{"compound": "triclinic IBrCl2", "space_group": "P-1, #2", "system": "at 4 GPa", "method": "HSE06+D3", "longest distance from Br to its first shell of neighbours [Å]": 2.462, "change in volume [%]": -24.44}
{"compound": "CoNi3", "space_group": "I4/mmm", "method": "PBEsol+DMFT", "calculated band gap [eV]": 0.00}
{"compound": "monoclinic TaNb3N4", "space_group": "Cm, #8", "method": "PET-OMAD-S (machine-learned potential)", "shear modulus (Hill average) [GPa]": 189.8, "Young's modulus (Hill average) [GPa]": 470.2, "highest zone-centre vibration of the computed cell [cm⁻¹]": 584.6, "Poisson's ratio (Hill average)": 0.238, "longitudinal speed of sound in a polycrystal [km/s]": 7.425, "transverse speed of sound in a polycrystal [km/s]": 4.351}
{"compound": "tetragonal In2GaAl2P5", "space_group": "I-4m2, #119", "method": "GGA-PBEsol", "static dielectric constant": 12.3}
{"compound": "orthorhombic HfSnGe2O8", "space_group": "Pmmm, #47", "method": "vdW-DF3-opt1", "hole mass (harmonic mean over directions) [m_e]": 1.514}
{"compound": "KRbSe", "space_group": "F-43m", "method": "SevenNet-0 (machine-learned potential)", "longitudinal speed of sound in a polycrystal [km/s]": 2.928, "transverse speed of sound in a polycrystal [km/s]": 1.456, "elastic Debye temperature [K]": 140.1}
{"compound": "orthorhombic Fr3CsPt2H4", "space_group": "Amm2, #38", "system": "-1.5% (100) biaxial strain", "method": "HISS", "remark": "without LO-TO splitting", "highest zone-center phonon frequency [cm⁻¹]": 2005}
{"compound": "tetragonal La2Co2AlSi", "space_group": "P4mm, #99", "method": "GGA-PBEsol", "remark": "without LO-TO splitting", "highest zone-center phonon frequency [cm⁻¹]": 365}